first transition state in cleaving the Sc-O bond of a Sc(OH)F(H2O)-OSc(OH)2(H2O) cluster (model of Sc2O3) with H2O2 in water, keeping the O-O bond of H2O2, 3 further explicit waters, etchant at 1 mol/L, a path on which the metal first binds the new group; at this point: Sc-O forms
functional: ωB97M-V/SMD//B3LYP-D4
bond order (Wiberg) of the Sc–O linkage to the departing fragment: 0.53
IAO-derived charge of the scandium center: 1.41 e
IAO-derived partial atomic charge on the O being displaced: -0.84 e
Wiberg bond index of the forming Sc–O bond: 0.09